DFT results

Within rVV10, a 2D slab of CaPS3 (R-3, no. 148) (1 ML) is found to have a CBM effective mass of 0.67 m_e.

V6Mo (R-3, no. 148) was studied in MACE-MPA-0 (machine-learned potential), where its average volume per atom equals 13.7 Å³/atom.

Zr2PtSi2(100) surface (P4/mbm, no. 127) (9.5 Å slab) was studied in DFT-LDA, where its vacuum work function equals 3.82 eV.

Within PET-OMat-S (machine-learned potential), Sc2PdGa3(10-10) surface (P6_3/mmc, no. 194) (13.7 Å slab) is found to have a γ_surf of 1.04 J/m2.

Within BEEF-vdW, the neutral point defect W_Co (next to 2 Co, 6 Rh, 2 Ti and 2 W) in TiWRh3Co3 (P-4m2, no. 115) (simulation box of 32 atoms) is found to have a N(E) within ~0.4 eV of EF of 0.848 states/eV per atom.

Within r²SCAN, the neutral point defect Sb_Ga (site 2 of 4) in Ga7AsSb6 (Imm2, no. 44) (relative to the pure elements, supercell of 28 atoms) is found to have a ΔEf of 2.08 eV.

Within r²SCAN, Ti2CoZn(110) surface (P4/mmm, no. 123) (6.3 Å slab) is found to have a mean nearest-neighbour (NN) spacing of 2.546 Å, a film thickness measured between the outermost atomic centers of 4.368 Å and a minimum atomic pair distance r_min of 2.416 Å.

Within HSE, the point defect Li_Ni in ZrNi2Si2 (I4/mmm, no. 139) (1-in-10 replacement) is found to have a N(E) within ~0.4 eV of EF of 0.357 states/eV per atom.